{"formula": "Ca4MgPt", "sg": "F-43m", "xc": "DFT (r2SCAN)", "volume [Å³ per atom]": 31.1}
{"formula": "La2SiN3", "sg": "Cmce", "xc": "DFT (r2SCAN)", "volume [Å³ per atom]": 15.0}